Calculated properties

gas-phase ion-pair formation e⁻ + HfF2(NMe2) → HfF2⁺ + NMe2⁻ + e⁻
functional: CCSD(T)//ωB97X-D3(BJ)
remark: not checked against measurements
thermodynamic threshold (T = 0 K): 11.17 eV

WCl₄⁻ formation by electron attachment to gas-phase WFCl₄ with loss of a neutral fluorine atom
functional: PBE0-D3(BJ)//ωB97X-D3(BJ)
remark: not checked against measurements
thermodynamic threshold (T = 0 K): 2.10 eV

gas-phase DEA pathway of P(NH₂)₃ with P(NH₂)₂⁻ as the ionic fragment and NH₂ as the neutral fragment
functional: PBE0-D3(BJ)//ωB97X-D3(BJ)
remark: not checked against measurements
thermodynamic threshold (T = 0 K): 3.18 eV

appearance of Cl⁺ from gaseous HfCl₄(CO) under electron impact (co-products: HfCl₃(CO) + 2 e⁻)
functional: B2GP-PLYP-D3(BJ)//ωB97X-D3(BJ)
remark: not checked against measurements
thermodynamic threshold (T = 0 K): 17.61 eV

polar dissociation of an isolated AlF(NH₂)₂ molecule to Al(NH₂)₂⁺ and F⁻ by electron impact
functional: B2GP-PLYP-D3(BJ)//ωB97X-D3(BJ)
remark: not checked against measurements
thermodynamic threshold (T = 0 K): 10.10 eV

gas-phase dissociative electron attachment e⁻ + AlCl2(NEtMe) → AlCl(NEtMe)⁻ + Cl
functional: CCSD(T)//ωB97X-D3(BJ)
remark: not checked against measurements
thermodynamic threshold (T = 0 K): 3.32 eV

gas-phase dissociative electron attachment e⁻ + GeHEt2 → GeEt2⁻ + H
functional: B2GP-PLYP-D3(BJ)//ωB97X-D3(BJ)
remark: not checked against measurements
thermodynamic threshold (T = 0 K): 1.69 eV

the gas-phase dissociative electron attachment e⁻ + AlMe(O2CH) → AlMe + O2CH⁻
functional: PBE0-D3(BJ)//ωB97X-D3(BJ)
remark: not checked against measurements
thermodynamic threshold (T = 0 K): 0.84 eV

the gas-phase ion-pair formation e⁻ + Ni(OMe) → Ni⁺ + OCH3⁻ + e⁻
functional: r2SCAN-D4//ωB97X-D3(BJ)
remark: not checked against measurements; the double hybrid and the other functionals disagree
thermodynamic threshold (T = 0 K): 9.66 eV

gas-phase dissociative ionization e⁻ + HfF3(NMe2) → HfF3 + NMe2⁺ + 2 e⁻
functional: PBE0-D3(BJ)//ωB97X-D3(BJ)
remark: not checked against measurements; a ground state's spin is unsure; the ion is taken intact, though it has a lower isomer
thermodynamic threshold (T = 0 K): 12.66 eV

WO₂⁻ formation by electron attachment to gas-phase WO₂F with loss of a neutral fluorine atom
functional: B2GP-PLYP-D3(BJ)//ωB97X-D3(BJ)
remark: not checked against measurements; spin-contaminated
thermodynamic threshold (T = 0 K): 4.27 eV

the gas-phase dissociative ionization e⁻ + PS2 → PS⁺ + S + 2 e⁻
functional: r2SCAN-D4//ωB97X-D3(BJ)
remark: not checked against measurements
thermodynamic threshold (T = 0 K): 11.63 eV

gas-phase dissociative electron attachment e⁻ + Zr(NMe2) → Zr + NMe2⁻
functional: B2GP-PLYP-D3(BJ)//ωB97X-D3(BJ)
remark: not checked against measurements; a ground state's spin is unsure; an atom's spin-orbit lowering may be too small
thermodynamic threshold (T = 0 K): 3.08 eV

gas-phase dissociative electron attachment e⁻ + Rh(thd)(CO)2 → Rh(CO)2⁻ + thd, thd: 2,2,6,6-tetramethyl-3,5-heptanedionato
functional: r2SCAN-D4//ωB97X-D3(BJ)
remark: not checked against measurements
thermodynamic threshold (T = 0 K): 2.10 eV

gas-phase dissociative ionization e⁻ + PMe2(NHMe) → PMe2⁺ + NHMe + 2 e⁻
functional: CCSD(T)//ωB97X-D3(BJ)
remark: not checked against measurements
thermodynamic threshold (T = 0 K): 11.16 eV

gas-phase DI channel e⁻ + HfF₄(C₂H₄) → 2e⁻ + HfF₃(C₂H₄)⁺ + F
functional: B2GP-PLYP-D3(BJ)//ωB97X-D3(BJ)
remark: not checked against measurements
thermodynamic threshold (T = 0 K): 13.21 eV

the gas-phase dissociative electron attachment e⁻ + Ir(NMe2)3 → Ir(NMe2)2⁻ + NMe2
functional: B2GP-PLYP-D3(BJ)//ωB97X-D3(BJ)
remark: not checked against measurements
thermodynamic threshold (T = 0 K): 2.03 eV

the gas-phase dissociative ionization e⁻ + Co(MeCp)H → CoH + MeCp⁺ + 2 e⁻
functional: B2GP-PLYP-D3(BJ)//ωB97X-D3(BJ)
remark: not checked against measurements; spin-contaminated; an electronic state is unsure; a ground state's spin is unsure
thermodynamic threshold (T = 0 K): 11.54 eV

gas-phase DI channel e⁻ + SF₄Br → 2e⁻ + SF₃Br⁺ + F
functional: B2GP-PLYP-D3(BJ)//ωB97X-D3(BJ)
remark: not checked against measurements; a species has a lower, rearranged form; the neutral has a lower form
thermodynamic threshold (T = 0 K): 11.09 eV

Ta(CF₃)F₃⁻ formation by electron attachment to gas-phase Ta(CF₃)F₄ with loss of a neutral fluorine atom
functional: PBE0-D3(BJ)//ωB97X-D3(BJ)
remark: not checked against measurements
thermodynamic threshold (T = 0 K): 4.08 eV

electron attachment to an isolated Ta(NH₂)₄ molecule with dissociation into neutral Ta(NH₂)₃ and the NH₂⁻ anion
functional: B2GP-PLYP-D3(BJ)//ωB97X-D3(BJ)
remark: not checked against measurements
thermodynamic threshold (T = 0 K): 3.29 eV

gas-phase dissociative ionization e⁻ + EtCHO → CH3CHCHO + H⁺ + 2 e⁻, parent molecule: propanal
functional: CCSD(T)//ωB97X-D3(BJ)
thermodynamic threshold (T = 0 K): 17.44 eV

formation of the NH₂⁺/IrCl₂⁻ ion pair in electron collisions with free IrCl₂(NH₂) molecules
functional: r2SCAN-D4//ωB97X-D3(BJ)
remark: not checked against measurements
thermodynamic threshold (T = 0 K): 10.88 eV

neutral loss of SH on electron ionization of gaseous Sc(SH)₃ (products: Sc(SH)₂⁺ + SH + 2 e⁻)
functional: PBE0-D3(BJ)//ωB97X-D3(BJ)
remark: not checked against measurements
thermodynamic threshold (T = 0 K): 10.59 eV